Calculated properties

r²SCANh gives GaAl5As4Sb2 in Cm, #8 (remark: doubtful: it includes the strain energy of another functional's geometry) an energy of mixing from Al3As2Sb and Ga3As2Sb in the Imm2 structure of -3.556 meV/atom.